With SevenNet-l3i5 (machine-learned potential), we obtain for In2GeSiO7 (Cm) (uniaxial strain ∥ [010]: +2%) a V/N of 13.0 Å³ per atom.
With SevenNet-0 (machine-learned potential), we obtain for MoWRh3Co3 (P-4m2) a V/N of 13.2 Å³ per atom.